| crystal | symmetry | system | functional | remark | result |
|---|---|---|---|---|---|
| Ru | P63/mmc | interstitial C at the coherent twin boundary on (10-12) | DFT-r2SCAN | - | Bader charge of C at the lowest-energy site in the fault -0.86 e; shortest interatomic distance from C at its lowest-energy position in the fault 1.989 Å; QTAIM charge of C at a site remote from the fault -0.90 e; shortest interatomic distance to C at a site far from the fault 1.998 Å; relaxation volume Ω$_{rel}$ in the bulk-like region distant from the fault 7.8 Å^3 |
| a-SiO$_{2}$ functionalized with OH at 4.1 groups/nm² | - | C atom (in a molecule with no bond to the surface; bonded to 3 H and C; 3.2 Å above the adsorbate-free surface's top heavy atom; one of 2 alike) of intact adsorbed GaEt3, surface coverage 0.69 nm⁻² | r2SCAN on r2SCAN+rVV10 geometries | one small patch, and a learned potential made the glass; the surface is metastable, as it has a lower form | ground-state partial charge on C from Bader analysis -0.02 e; Bader charge on C in the core-hole state, including the charge of the hole -1.09 e; screening electrons gained by the adsorbate with the core hole (Bader count, which overstates charge transfer) 0.04; highest minus lowest initial-state C 1s core-level shift (CLS) among like atoms 0.20 eV |
| hydroxylated m-HfO$_{2}$($\bar{1}$11) with terminal and bridging OH coverages of 2.3 and 2.3 nm⁻² | - | C atom (bonded to H and 2 C; one of 5 alike) of intact adsorbed aniline, surface coverage 0.76 nm⁻² | r2SCAN on r2SCAN+rVV10 geometries | - | ground-state partial charge on C from Bader analysis -0.01 e; Bader charge on C in the core-hole state, including the charge of the hole -1.24 e; screening electrons gained by the adsorbate with the core hole (Bader count, which overstates charge transfer) 0.10; highest minus lowest initial-state C 1s core-level shift (CLS) among like atoms 0.22 eV |
| a-Al$_{2}$O$_{3}$ functionalized with OH at 7.2 groups/nm² | - | C atom (bonded to 3 H and Si; C-Si 1.84 Å) of intact adsorbed SiMe2(NMe2)2, surface coverage 0.90 nm⁻² | r2SCAN on r2SCAN+rVV10 geometries | one small patch, and a learned potential made the glass; the surface is metastable, as it has a lower form | ground-state partial charge on C from Bader analysis -0.80 e; Bader charge on C in the core-hole state, including the charge of the hole -1.44 e; screening electrons gained by the adsorbate with the core hole (Bader count, which overstates charge transfer) 0.09 |
| NH$_{2}$- and NH-covered beta-phase Si$_{3}$N$_{4}$(0001) (6.0 and 6.0 per nm², respectively) | - | C atom (in C8H8O2Ru; bonded to 2 H and 2 C; one of 2 alike) of the adsorbed product of the step Ru(chd)(CO)3 → Ru(chd)(CO)2* + CO (chd = 1,3-cyclohexadiene), surface coverage 0.67 nm⁻² | r2SCAN on r2SCAN+rVV10 geometries | the product may have lower forms | ground-state partial charge on C from Bader analysis 0.05 e; Bader charge on C in the core-hole state, including the charge of the hole -1.07 e; screening electrons gained by the adsorbate with the core hole (Bader count, which overstates charge transfer) 0.10 |
| clean Si(100)-p(2×2) surface with asymmetric dimers | - | C atom (bonded to 3 H and Al; one of 2 alike) of intact adsorbed AlMe2Cl, surface coverage 0.85 nm⁻² | r2SCAN on r2SCAN+rVV10 geometries | partly dissociated, with a bond stretched by over 18%; at best metastable, as a reacted form is lower | ground-state partial charge on C from Bader analysis -0.69 e; Bader charge on C in the core-hole state, including the charge of the hole -1.39 e; screening electrons gained by the adsorbate with the core hole (Bader count, which overstates charge transfer) 0.19 |
| Rh(111) (clean surface) | - | C atom (bonded to H, C and 2 Co) of intact adsorbed dicobalt hexacarbonyl tert-butylacetylene, surface coverage 1.01 nm⁻² | r2SCAN on r2SCAN+rVV10 geometries | at best metastable, as a reacted form is lower | ground-state partial charge on C from Bader analysis -0.33 e; Bader charge on C in the core-hole state, including the charge of the hole -1.24 e; screening electrons gained by the adsorbate with the core hole (Bader count, which overstates charge transfer) 0.95 |
| Mo(110) (clean surface) | - | C atom (bonded to 3 H and C; one of 3 alike) of intact adsorbed GaEt3, surface coverage 0.89 nm⁻² | r2SCAN on r2SCAN+rVV10 geometries | at best metastable, as a reacted form is lower | ground-state partial charge on C from Bader analysis 0.00 e; Bader charge on C in the core-hole state, including the charge of the hole -1.11 e; screening electrons gained by the adsorbate with the core hole (Bader count, which overstates charge transfer) 0.50 |
| Ir(111) with one fcc-bound O atom per four top-layer Ir atoms (2×2 periodicity) | - | C atom (bonded to 2 H, O and C) of intact adsorbed EtOH, surface coverage 0.98 nm⁻² | r2SCAN on r2SCAN+rVV10 geometries | - | ground-state partial charge on C from Bader analysis 0.41 e; Bader charge on C in the core-hole state, including the charge of the hole -0.63 e; screening electrons gained by the adsorbate with the core hole (Bader count, which overstates charge transfer) 0.32 |
| clean TiN(100) slab | - | C atom (in C2F3O2; bonded to 3 F and C) of reacted CF3COOH (split into C2F3O2 (on Ti) and H (on N)), surface coverage 0.86 nm⁻² | r2SCAN on r2SCAN+rVV10 geometries | other products may be lower | ground-state partial charge on C from Bader analysis 1.86 e |